Simulation summary

N_O defect in a-In-Ga-Zn-O with a cation ratio of In:Ga:Zn = 2:2:1, oxygen site, original nearest neighbors: Ga 1.79 Å, In 2.10 Å, In 2.12 Å / HSE06 (remark: a learned potential made the glass; not checked against measurements, and a related check on crystals missed; the RPA puts such levels lower in energy; one site in one model) / transition level ε(+1/-1) measured down from the CBM 1.11 eV
T1-Mo5Si3 / PBEsol + Boltzmann transport (remark: the same calculation in r2SCAN missed its lab check; the mean free path is too short for Boltzmann transport to be reliable) / electron mean free path in the a direction at 295 K, as the ρλ product over the electron-phonon resistivity 3.63 nm / phonon-limited electron mean free path at 295 K along the c axis, calculated as ρλ divided by the phonon-limited resistivity 3.38 nm / current-weighted electron MFP along a at 295 K 4.08 nm / c-axis electron mean free path at 295 K (current-weighted average) 3.92 nm
amorphous InGaZnO4 quenched at 3 K/ps, O atom (bonded to 1 In, 1 Ga and 2 Zn; 3.44 Å from the defect) at an O vacancy (charge +2; the missing O was bonded to 2 Ga and 1 Zn; nearest metals Ga at 1.9 Å, Zn at 1.9 Å, Ga at 2.0 Å, Zn at 3.2 Å and Zn at 3.3 Å) / HSE06 on r2SCAN geometries (remark: such values missed their lab check; a learned potential made the glass) / C_Q (e²qQ/h) of ¹⁷O 2.86 MHz
oxygen vacancy in TiN(001)/m-ZrO2(010)/TiN(001) stack with oxygen content raised by 5.5 atoms per nm², in monoclinic ZrO2, 7.1 Å from the outermost electrode layer at interface 2, site with 4 Zr nearest neighbours, areal density 9.2×10¹³ cm⁻² / LAK (remark: one site in one model; not checked against measurements) / formation energy at the Fermi energy of the electrode, using the O2 molecule as the chemical potential reference 6.32 eV / energy change for transferring the O from this site into the electrode in place of an inner N, which shifts towards or into the interface (negative when favourable) 5.63 eV / scavenging energy for moving this site's O into an existing N vacancy in the electrode (negative = favourable) 1.60 eV / ΔE_seg of O from this site to the nearer interface (negative = favourable) 4.37 eV